Calculated properties

Formula  Method  Remark  Result
vacancy of Mo beside O on Se's site in free-standing monolayer 2H-MoSe2  rev-vdW-DF2  not checked against measurements  formation energy when neutral (from O2 gas, bcc Mo and solid Se) 3.81 eV
Nb adatom defect in free-standing monolayer WSe2 (2H phase)  r²SCAN+rVV10  the same atoms are lower as another defect; not checked against measurements  formation energy of the neutral defect relative to bulk bcc Nb 5.05 eV